Calculated properties

Crystal, Symmetry, Case, Functional, Remark, low-frequency dielectric constant
Rb₄KH₅, R3̄m, (0001) plane strained biaxially by -3%, PBEsol, -, 7.8
LuScAs₂O₈, I4̄m2, +4.5% [001]/[100] shear strain, PBEsol, -, 12.2
FrLuTe₂, P6₃/mmc, -, PBEsol, -, 13.8
SiN2, Pa-3, -1% uniaxial strain along [111], r²SCAN, -, 10.5
BaScAgS2Se, Cmcm, -, r²SCAN, -, 27.6
NaBaSeF, P4/nmm, -, r²SCAN+D3(BJ)-ATM, -, 10.0
Rb₃LuBr₄Cl₂, P1̄, -, PBEsol, -, 6.5
cadmium carbodiimide, R3̄m, -, r²SCAN, -, 11.1
MgZn₃S₃Se, Cm, -, r²SCAN, -, 8.2
KAgO₂, C2/c, -, r²SCAN+D4, -, 6.1
dibarium germanate, Fddd, same cell size and shape as Ba₂SiO₄, r²SCAN, -, 9.5
LiTaSe₃, R3c, -, r²SCAN+D3(BJ)-ATM, "doubtful: the cells may differ in a second way, such as a distortion that only some of them made, so their differences needn't come from the stated change", 45.0
Ra₂SrCaBr₈, C2/m, -, PBEsol, -, 13.0
LiCd₂AlSe₄, I4̄, at a pressure of 2 GPa, r²SCAN, -, 8.3
Li2AlIrO4, P2/m, -2% biaxial strain in the (100) plane, PBEsol, -, 15.5
SrCaC₄N₄S₄, C2, -, PBEsol, -, 7.6
Cs₂NaIrCl₆, Fm3̄m, +0.8% uniaxial deformation along [110], r²SCAN, -, 6.3
Sr₃PbS₄, P4/mmm, -, PBEsol, -, 38.4
Sr₅N₂S₂, C2/m, -, PBEsol, doubtful, 17.6
Mg2SnSiN4, I-42m, -, PBEsol, -, 9.5
CsKZnO₂, I4mm, -, r²SCAN+D3(BJ), -, 10.0
CsKNb₂O₆, R3m, -, r²SCAN, -, 16.5
BeCdO₂, I4̄2d, at a pressure of 6 GPa, r²SCAN, -, 11.1
cesium metaniobate, R3m, -, PBEsol, -, 13.4